Relaxed structures from a DFT study of an O vacancy near the interface of amorphous Al2O3 on β-Ga2O3(-201)

They can include metastable forms and reference structures, such as a clean host or a free molecule. Learned potentials proposed many of the starting structures, and made any amorphous part.

A periodic cell (Al96Ga120O323, charge +2), relaxed in HSE06:
539
Lattice="10.9108 10.5813 0 -10.2616 10.5813 0 0 0 25.3893" pbc="T T T"
Al 0.461 9.939 0.017
Al 0.788 20.521 0.029
Ga -4.617 8.685 0.115
Ga 5.973 8.689 0.11
Ga 3.679 6.659 0.195
Ga 3.997 17.242 0.217
Ga -0.708 2.258 0.35
Ga -0.384 12.839 0.345
Ga 1.69 4.237 0.427
Ga -2.429 10.727 0.414
Ga 8.163 10.729 0.425
Ga 2.009 14.821 0.433
O 3.375 4.857 0.811
O -5.142 6.946 0.78
O 5.448 6.947 0.767
O 3.694 15.439 0.825
O -2.983 9.081 1.03
O 7.605 9.082 1.03
O 0.988 2.676 1.08
O 0.402 5.52 1.065
O -5.824 9.952 1.107
O 4.763 9.951 1.103
O 1.311 13.256 1.079
O -4.047 14.594 1.146
O 0.718 16.099 1.073
O -2.191 6.136 1.168
O -0.668 11.05 1.172
O 9.922 11.05 1.18
O -6.376 12.491 1.236
O 4.207 12.489 1.239
O 6.532 14.597 1.162
O -1.871 16.715 1.167
O 2.619 7.683 1.279
O -0.1 8.492 1.31
O -8.737 10.427 1.327
O 1.847 10.428 1.312
O -3.611 12.011 1.26
O 6.977 12.013 1.267
O 2.94 18.269 1.302
O 0.227 19.074 1.326
O -1.765 3.383 1.424
O -1.43 13.964 1.426
Ga -4.136 5.889 2.013
Ga -3.801 16.472 1.992
Ga 3.217 9.273 2.14
Ga -5.92 14.34 2.065
Ga 4.662 14.345 2.081
Ga 1.042 7.177 2.216
Ga -1.896 8.026 2.175
Ga -7.367 9.277 2.163
Ga -8.187 12.183 2.229
Ga 2.401 12.184 2.222
Ga -1.569 18.614 2.184
Ga 1.364 17.771 2.252
Ga -5.192 11.374 2.405
Ga 5.397 11.374 2.405
Ga -1.209 4.944 2.473
Ga -2.992 13.486 2.46
Ga 7.594 13.481 2.476
Ga -0.876 15.532 2.471
Ga 0.259 10.108 2.615
Ga 0.584 20.692 2.632
O 4.948 5.307 3.099
O -3.466 7.364 3.149
O 7.119 7.362 3.141
O 5.261 15.895 3.122
O 2.768 3.212 3.154
O 3.088 13.789 3.164
O -0.685 6.712 3.258
O -6.941 10.972 3.304
O 3.642 10.963 3.293
O -4.751 13.105 3.331
O 5.829 13.106 3.336
O -0.367 17.296 3.271
O -2.918 4.638 3.364
O 2.072 6.034 3.431
O -6.299 8.191 3.434
O 4.285 8.19 3.421
O 1.498 8.823 3.379
O -1.33 9.452 3.447
O -2.587 15.214 3.36
O 2.397 16.614 3.446
O 1.809 19.414 3.422
O 0.624 1.083 3.488
O 9.253 9.456 3.455
O -4.141 10.258 3.516
O 6.451 10.26 3.515
O 0.947 11.661 3.478
O -0.066 3.934 3.577
O -1.948 12.357 3.597
O 8.645 12.354 3.613
O 0.262 14.523 3.581
Ga 3.795 6.486 3.921
Ga -4.596 8.535 4.011
Ga 5.99 8.536 3.992
Ga 4.11 17.078 3.955
Ga -0.58 2.269 4.148
Ga 1.661 4.355 4.051
Ga -2.473 10.692 4.125
Ga -0.262 12.855 4.114
Ga 1.989 14.937 4.07
Ga 8.115 10.688 4.156
Ga -0.805 6.856 5.119
Ga 3.55 11.082 5.14
Ga -0.492 17.449 5.138
Ga -3.016 4.763 5.207
Ga 1.421 8.92 5.201
Ga -7.048 11.094 5.157
Ga -4.864 13.218 5.182
Ga 5.714 13.225 5.189
Ga -2.684 15.335 5.2
Ga 1.722 19.526 5.258
O -1.312 5.2 5.734
O -5.351 11.539 5.739
O 5.233 11.537 5.722
O 3.696 6.581 5.838
O 0.862 7.278 5.758
O -7.504 9.43 5.764
O 3.073 9.428 5.768
O -3.178 13.659 5.771
O 7.404 13.664 5.76
O -0.99 15.779 5.753
O 1.185 17.851 5.757
O 1.512 4.476 5.926
O -4.695 8.706 5.907
O 5.877 8.697 5.888
O 0.246 10.131 5.922
O 1.829 15.046 5.946
O 4.008 17.177 5.874
O -0.7 2.387 6.003
O -4.152 5.953 5.973
O -1.941 8.022 5.973
O -2.56 10.837 5.978
O 8.02 10.832 6.002
O -8.174 12.28 5.993
O 2.426 12.265 5.989
O -0.385 12.961 5.978
O -6.011 14.399 5.961
O 4.564 14.404 5.968
O -3.823 16.522 5.967
O -1.631 18.619 5.973
O 0.554 20.733 6.01
Ga 4.876 5.364 6.935
Ga 1.93 6.183 6.903
Ga -6.475 8.347 6.949
Ga 4.157 8.328 6.884
Ga -1.329 9.574 6.883
Ga 0.847 11.698 6.877
Ga 5.19 15.957 6.944
Ga 0.513 1.133 6.986
Ga 2.7 3.238 6.977
Ga -0.291 4.147 6.994
Ga -3.523 7.486 6.973
Ga 7.074 7.478 6.959
Ga 9.242 9.588 6.986
Ga -4.309 10.471 6.972
Ga 6.258 10.487 6.981
Ga -2.14 12.6 7.013
Ga 8.439 12.608 7.012
Ga 3.015 13.83 6.989
Ga 0.045 14.708 6.987
Ga 2.237 16.808 6.964
O 2.618 7.695 7.929
O -0.87 11.288 7.911
O 0.929 2.918 7.998
O -1.849 3.58 8.014
O 3.118 5.005 7.979
O 0.357 5.699 7.992
O -5.295 7.13 7.982
O 5.302 7.12 7.966
O -3.09 9.247 7.999
O 7.45 9.229 7.991
O -5.848 9.893 7.995
O 4.685 9.893 7.966
O 9.643 11.364 8.008
O -3.665 12.01 8.038
O 6.871 12.028 8.006
O 1.232 13.453 8.002
O -1.511 14.111 8.049
O 3.434 15.6 7.995
O 0.681 16.226 8.02
O 2.856 18.364 7.959
O -2.484 6.443 8.24
O -8.709 10.653 8.238
O -6.518 12.771 8.239
O 4.036 12.762 8.233
O -4.353 14.893 8.233
O 6.224 14.903 8.226
O -2.167 16.996 8.242
O 0.011 19.104 8.238
O -0.273 8.616 8.3
O 1.782 10.615 8.297
Ga -3 4.77 8.801
Ga -0.794 6.884 8.8
Ga 1.529 8.82 8.761
Ga -7.01 11.085 8.767
Ga 3.537 11.082 8.77
Ga -4.832 13.21 8.781
Ga 5.728 13.226 8.787
Ga -2.663 15.331 8.792
Ga -0.471 17.427 8.794
Ga 1.711 19.546 8.771
Ga -0.314 10.727 9.53
Ga 2.971 5.174 9.837
Ga -5.397 7.26 9.844
Ga 5.152 7.273 9.82
Ga 7.347 9.379 9.846
Ga 0.787 3.05 9.85
Ga -3.231 9.432 9.854
Ga 9.514 11.506 9.86
Ga 1.057 13.626 9.853
Ga 3.307 15.724 9.859
O 0.302 1.368 10.404
O 2.494 3.489 10.397
O 4.669 5.599 10.408
O -3.721 7.744 10.428
O 6.845 7.695 10.408
O 9.033 9.821 10.412
O 2.767 14.057 10.411
O 4.995 16.179 10.431
O -1.541 9.827 10.483
O 0.623 11.937 10.472
O -0.367 4.245 10.631
O -6.584 8.437 10.612
O 3.973 8.448 10.607
O 1.203 9.157 10.585
O 6.184 10.576 10.611
O -7.125 11.242 10.64
O 3.438 11.214 10.636
O 8.356 12.706 10.635
O 1.579 19.679 10.637
O -3.111 4.915 10.67
O 1.825 6.377 10.651
O -0.907 7.008 10.672
O -4.399 10.61 10.669
O -4.841 13.335 10.665
O 5.607 13.359 10.652
O -0.067 14.832 10.682
O -2.766 15.385 10.679
O 2.165 16.935 10.659
O -0.609 17.571 10.672
Ga -5.983 9.952 11.614
Ga 4.651 9.992 11.622
Ga -8.932 10.872 11.631
Ga 6.797 12.125 11.645
Ga -1.931 3.67 11.655
Ga 0.255 5.759 11.679
Ga -2.708 6.646 11.701
Ga 2.458 7.871 11.702
Ga -0.513 8.707 11.743
Ga 1.717 10.881 11.706
Ga -6.801 13.011 11.678
Ga 3.855 13.012 11.65
Ga -4.561 15.121 11.65
Ga 6.016 15.128 11.712
Ga 0.626 16.402 11.678
Ga -2.388 17.296 11.707
Ga 2.779 18.466 11.665
Ga -0.183 19.347 11.667
Ga -3.993 12.085 11.87
Ga -1.542 14.478 11.883
O -8.32 12.411 12.634
O -6.115 14.541 12.625
O 4.432 14.562 12.646
O 0.428 20.89 12.626
O -4.276 6.097 12.688
O -2.079 8.182 12.687
O -7.723 9.624 12.665
O 2.865 9.596 12.678
O 0.134 10.279 12.652
O 5.044 11.758 12.709
O 2.318 12.418 12.655
O -3.263 13.818 12.719
O 7.239 13.902 12.733
O -3.928 16.64 12.666
O -1.749 18.801 12.661
O -0.89 2.599 12.832
O 1.315 4.685 12.836
O -1.464 5.439 12.766
O 0.705 7.554 12.798
O -4.919 8.938 12.84
O 5.683 8.902 12.817
O -2.726 11.047 12.768
O 7.833 11.05 12.835
O -5.612 11.784 12.788
O -0.557 13.149 12.753
O -1.151 16.079 12.826
O 0.999 18.135 12.785
O 3.484 6.831 12.944
O 1.603 15.286 12.863
O 3.78 17.443 12.955
Ga -1.034 11.482 13.34
Ga 0.792 3.027 13.405
Ga -3.234 9.371 13.42
Ga 7.348 9.387 13.43
Ga 9.527 11.504 13.357
Ga 1.137 13.602 13.382
Ga 2.981 5.142 13.459
Ga -5.433 7.289 13.474
Ga 5.178 7.264 13.467
Ga 3.283 15.746 13.465
Al -7.815 9.747 14.44
Al 2.794 9.727 14.461
Al 4.982 11.803 14.519
Al 7.203 13.975 14.538
Al -1.455 5.513 14.594
Al 0.565 7.649 14.633
Al -5.626 11.788 14.608
Al -3.361 13.962 14.566
Al 0.879 18.252 14.612
Al -1.116 16.122 14.662
O -6.161 10.143 14.944
O 4.451 10.158 14.927
O -3.972 12.337 14.962
O 6.609 12.354 14.989
O -1.693 14.478 15.028
O -2.049 3.894 15.062
O 0.185 5.978 15.107
O -8.98 10.848 15.139
O 1.618 10.83 15.136
O 0.522 16.586 15.13
O 0.724 2.932 15.224
O 2.165 8.238 15.178
O -3.328 9.52 15.248
O -1.187 11.564 15.164
O 9.4 11.577 15.188
O 1.033 13.478 15.194
O -4.581 15.119 15.204
O 5.983 15.124 15.208
O 2.476 18.838 15.167
O 2.881 5.044 15.26
O -2.579 6.692 15.316
O -5.246 7.386 15.313
O 5.341 7.382 15.305
O 7.252 9.51 15.262
O 3.193 15.629 15.267
O -2.256 17.287 15.334
O -0.61 8.764 15.408
O -6.756 12.904 15.393
O 3.839 12.9 15.358
O -0.29 19.357 15.403
Al -4.155 6.076 15.921
Al -3.829 16.673 15.939
Al -8.44 12.306 16.032
Al 2.17 12.297 16
Al -2.966 11.276 16.122
Al 7.613 11.28 16.126
Al -6.21 14.493 16.124
Al 4.38 14.485 16.113
Al -0.961 2.754 16.214
Al -5.037 9.063 16.175
Al 5.557 9.071 16.172
Al -0.094 10.368 16.173
Al 10.488 10.375 16.176
Al -0.616 13.331 16.207
Al -2.138 8.297 16.433
Al 1.354 5.166 16.456
Al 8.451 8.325 16.452
Al 1.7 15.769 16.467
Al 2.326 8.327 16.995
O -4.658 10.744 17.021
O -2.315 12.9 16.988
O 8.281 12.868 17.041
Al 2.651 18.918 16.98
O 0.1 1.393 17.121
O 5.948 10.728 17.051
O 0.417 11.97 17.11
O -0.109 4.185 17.188
O -1.887 10.243 17.242
O 8.703 10.223 17.242
O 0.231 14.767 17.172
O 1.479 6.798 17.339
O -3.843 8.112 17.34
O 6.737 8.092 17.342
O -6.646 9.059 17.264
O 3.94 9.065 17.251
O 2.656 4.208 17.437
O -3.665 5.264 17.394
O 1.026 9.485 17.446
O 2.986 14.786 17.438
O -3.329 15.841 17.395
O 1.823 17.389 17.352
O 1.348 20.063 17.45
O 2.913 11.628 17.54
O -7.678 11.621 17.555
O -1.292 7.2 17.707
O -5.171 14.118 17.667
O 5.416 14.109 17.668
O -0.959 17.786 17.711
Al -6.188 10.73 17.919
Al 4.403 10.736 17.916
Al -3.287 13.997 18.077
Al 7.291 13.992 18.087
Al -9.206 11.023 18.298
Al 1.385 11.03 18.286
Al -2.385 5.945 18.367
Al -2.053 16.533 18.371
Al 3.811 4.128 18.738
Al 0.311 7.412 18.698
Al 4.14 14.709 18.737
Al 0.647 18.005 18.704
Al -2.477 11.096 18.848
Al 8.105 11.11 18.841
Al -0.38 4.103 18.921
Al -0.042 14.689 18.91
O -2.132 4.255 18.972
O -1.794 14.836 18.961
Al -3.968 8.265 19.122
Al 6.618 8.269 19.122
O -3.631 12.492 19.138
O 6.945 12.496 19.159
O 0.098 5.745 19.558
O 2.103 7.913 19.602
O 0.431 16.329 19.555
O 2.424 18.493 19.623
O 4.168 5.572 19.669
O -3.113 6.802 19.725
O -5.67 8.343 19.714
O 4.914 8.346 19.709
O -3.046 9.62 19.719
O 7.54 9.626 19.714
O -5.891 11.024 19.66
O 4.684 11.03 19.662
O 4.494 16.152 19.673
O -2.789 17.385 19.726
O 0.783 13.454 19.848
O 0.453 2.87 19.855
O -0.286 8.585 19.921
O -1.126 11.262 19.901
O 9.46 11.264 19.899
O 0.038 19.168 19.927
O -9.105 10.757 19.962
O 1.481 10.76 19.951
O -6.783 13.518 19.995
O 3.804 13.523 19.999
Al 3.601 7.184 20.124
Al 3.926 17.764 20.128
Al -5.042 12.647 20.268
Al 5.535 12.65 20.279
Al 1.93 3.061 20.816
Al 1.229 9.109 20.836
Al -6.177 9.716 20.797
Al 4.409 9.718 20.792
Al 2.254 13.649 20.817
Al 1.552 19.688 20.85
Al -0.069 1.272 20.915
Al -1.526 9.595 20.88
Al 9.056 9.599 20.877
Al 0.259 11.854 20.91
O -4.457 14.298 20.955
O 6.126 14.3 20.97
Al 5.024 5.299 21.339
Al 0.314 5.812 21.308
Al 5.346 15.88 21.347
Al 0.641 16.398 21.307
Al -2.607 6.489 21.4
Al -2.281 17.073 21.401
O 1.656 4.652 21.661
O 1.98 15.237 21.666
O -1.355 5.229 21.839
O -6.501 6.863 21.808
O 4.087 6.863 21.802
O -7.675 9.425 21.765
O 2.908 9.422 21.756
O -1.029 15.813 21.836
O -1.939 8.022 21.923
O 0.012 10.235 21.92
O -1.615 18.606 21.923
O 0.333 20.817 21.926
O 1.559 1.824 21.955
O 0.904 7.311 21.993
O -4.85 12.051 21.961
O 5.728 12.053 21.972
O 1.883 12.407 21.951
O 1.226 17.896 22.003
O -4.185 6.239 22.079
O 6.402 6.238 22.077
O -5.052 9.319 22.087
O 5.533 9.321 22.083
O -1.1 2.203 22.247
O -0.774 12.785 22.241
O -2.443 10.531 22.331
O 8.141 10.531 22.335
Al -4.105 10.645 22.749
Al -4.66 13.71 22.75
O 4.282 4.401 22.755
Al -5.107 7.645 22.825
Al 5.48 7.646 22.82
Al 6.479 10.646 22.75
Al 5.925 13.713 22.761
O 4.605 14.986 22.766
Al -1.704 3.729 22.907
Al -1.378 14.312 22.9
Al 2.642 4.754 23.158
Al -1.002 11.223 23.215
Al 9.583 11.222 23.222
Al 2.965 15.34 23.165
O -3.402 3.691 23.493
Al 3.1 9.407 23.547
O -3.077 14.27 23.481
Al -7.484 9.406 23.556
Al 1.73 1.717 23.676
Al 0.977 7.367 23.724
Al -1.963 8.297 23.667
Al 2.053 12.301 23.673
Al 1.299 17.95 23.734
Al -1.638 18.882 23.668
O -3.671 7.97 23.986
O 6.915 7.973 23.982
O 2.051 3.406 24.142
O -7.215 11.11 24.1
O 3.37 11.111 24.095
O 2.372 13.989 24.146
O 2.193 6.127 24.206
O -0.722 7.043 24.237
O -6.322 8.155 24.19
O 4.262 8.155 24.181
O 2.514 16.709 24.218
O -0.401 17.626 24.242
O 1.525 8.947 24.257
O 1.851 19.528 24.268
O 0.235 1.026 24.365
O -0.848 4.147 24.417
O -1.173 9.727 24.405
O 9.415 9.727 24.412
O 0.557 11.608 24.359
O -4.998 12.993 24.397
O 5.589 12.996 24.407
O -0.527 14.73 24.413
O -4.398 10.496 24.502
O 6.184 10.497 24.502
O -2.004 12.253 24.683
O 8.583 12.251 24.69
Al -5.778 11.55 25.138
Al 4.804 11.551 25.137
Al -3.45 13.45 25.13
Al 7.137 13.453 25.144
Al -1.003 5.662 25.295
Al -0.681 16.242 25.296
